1. CaMg3SiN4 in I4_1/a, temperature: 300: Boltzmann equation in PET-MAD, on a structure that the potential relaxed and DFT didn't mean lattice thermal conductivity at 300 K by the Boltzmann equation in a learned potential 4.32 W/(m K), lattice thermal conductivity in its best direction at 300 K by the Boltzmann equation in a learned potential 4.41 W/(m K), lattice thermal conductivity in its worst direction at 300 K by the Boltzmann equation in a learned potential 4.15 W/(m K), ratio of the best direction's lattice thermal conductivity to the worst's at 300 K by the Boltzmann equation in a learned potential 1.06, mean lattice thermal conductivity with one isotope of each element at 300 K by the Boltzmann equation in a learned potential 4.36 W/(m K), mean width of the phonons, as a share of their frequency, at 300 K by the Boltzmann equation in a learned potential 1.50 %
2. CuCrTe2 in R3m: Boltzmann equation in the hybrid HSE06 (remark: without scattering by electrons or spins, k-mesh untested; metallic, and in good metals electrons carry most of the heat; the lattice part leaves out scattering by electrons, so may be too high) ratio of the best direction's lattice thermal conductivity to the worst's at 300 K by the Boltzmann equation in HSE06 1.41, lattice thermal conductivity in its worst direction at 300 K by the Boltzmann equation in HSE06 2.75 W/(m K), mean lattice thermal conductivity in HSE06 at 300 K 3.5 W/(m K)
3. delafossite CuGaO2 in R-3m: Boltzmann equation in the hybrid HSE06 ratio of the best direction's lattice thermal conductivity to the worst's at 300 K by the Boltzmann equation in HSE06 1.85, lattice thermal conductivity in its worst direction at 300 K by the Boltzmann equation in HSE06 24.24 W/(m K), mean width of the phonons, as a share of their frequency, in HSE06 at 300 K 1.5 %, mean lattice thermal conductivity at 300 K by the Boltzmann equation in HSE06 31.07 W/(m K)
4. α-Ta3Ge: r²SCAN, with independent particles film's extinction coefficient k at 365 nm 2.62, film's refractive index n at 365 nm 2.87
5. wurtsalt ZnZrN2 in P3m1, (10-11) surface: r²SCAN+rVV10 surface energy 1.64 J/m²
6. B1 YTe: r²SCAN+rVV10 plasma frequency along a 5.93 eV, plasma frequency along b 5.93 eV, plasma frequency along c 5.93 eV, highest plasma frequency of any direction 5.93 eV
7. Sc3Sb2S in P-3m1: the Boltzmann equation for a metal (on r²SCAN's electron-phonon coupling, with PBEsol's spin-orbit correction) mean free path of electrons at 300 K in r2SCAN, with any correction for spin-orbit coupling 6.4 nm, phonon-limited resistivity at 300 K 41.19 μΩ cm, resistivity at 300 K of a square wire 8 nm wide in r2SCAN, with any correction for spin-orbit coupling 56.8 μΩ cm, Drude lifetime of the electrons at 300 K in r2SCAN, with any correction for spin-orbit coupling 11.5 fs, ratio of the highest to the lowest resistivity by direction in r2SCAN, with any correction for spin-orbit coupling 2.17, phonon-limited resistivity at 300 K along the best direction in r2SCAN, with any correction for spin-orbit coupling 33.78 μΩ cm
8. Sc2(SeO3)2(SeO4) in P2_1/c: r²SCAN+rVV10 density 3.74 g/cm³, energy above competing phases -19 meV/atom, cohesive energy 4.89 eV/atom
9. ScV2Al4 in I4/mmm, (112) surface: PBEsol surface energy 2.03 J/m²
10. orthorhombic MnNiGe in Pnma: Meep, on r²SCAN contrast of the mask's dense lines 95.7 %, mask's difference in best focus between two pitches 6.7 nm
11. Ti2ON2 in P1: HSE06 formation energy -2.02 eV per atom
12. KPt2Se3 in R-3m: r²SCAN formation energy -0.75 eV per atom
13. Y2Ni3Si5 in Ibam: r²SCAN bulk modulus 143 GPa
14. B2AsP in I-42d: r²SCAN+rVV10 bulk modulus 158 GPa
15. Y3Si4 in Cmcm: r²SCAN, for the best-conducting or the mean polarisation (remark: above a zero of ε1 at 0.75 eV that is too damped to count) energy of the lowest plasmon for the best-conducting or the mean polarisation 15.53 eV
16. AgInSnSe4 in I-4: HSE06 with spin-orbit coupling where it matters, at 300 K density-of-states mass of the electrons in HSE06 0.18 mₑ
17. BaPdIn6 in P4/mmm, (001) surface: r²SCAN work function 3.02 eV
18. YMoO3 in Pnma: HSE06+D3 largest atomic moment 1.53 μB, magnetisation 0.00 T, lead of parallel spins over the best other order -141 meV per magnetic atom
19. Cd3Ti2O7 in Cmc2_1, (010) surface: r²SCAN ionization energy 6.46 eV
20. SrPt6P2 in Pa-3, wavelength: 394, thickness: 10: r²SCAN, for the best-conducting or the mean polarisation (remark: above a zero of ε1 at 0.17 eV that is too damped to count) energy of the lowest plasmon for the best-conducting or the mean polarisation 23.30 eV
21. Bi2SeS2 in R-3m: r²SCAN+rVV10 volume 27.2 Å³ per atom
22. Cu3NbTe3S in R3m, temperature: 300, mass of: S, mass: 127.6: Boltzmann equation in r²SCAN, with S's mass set to 127.6 share of the lattice thermal conductivity that is tunnelling between modes at 300 K by the Boltzmann equation in r2SCAN, with one element's mass changed 1.13 %, share of the heat-carrying phonons' scattering that is by four-phonon collisions at 300 K by the Boltzmann equation in r2SCAN, with one element's mass changed 9.4 %, free path beyond which half of the heat is carried at 300 K by the Boltzmann equation in r2SCAN, with one element's mass changed 57.8 nm, lattice thermal conductivity along a at 300 K by the Boltzmann equation in r2SCAN, with one element's mass changed 4.51 W/(m K), lattice thermal conductivity along b at 300 K by the Boltzmann equation in r2SCAN, with one element's mass changed 4.51 W/(m K), lattice thermal conductivity along c at 300 K by the Boltzmann equation in r2SCAN, with one element's mass changed 4.24 W/(m K)
23. LaFe4Al8 in I4/mmm: r²SCAN magnetic moment 0.00 μB per atom
24. Zr2Zn in I4/mmm: r²SCAN ratio of the second-greatest to the greatest of the three principal plasma energies 1, share of sunlight that a flat surface absorbs 43 %, transmittance of daylight through a film 200 nm thick 0.00 %, plasmonic quality −ε1/ε2 at 555 nm 0.00, reflectance at 555 nm 56 %, contrast of the reflectance between polarisations at 555 nm 1 points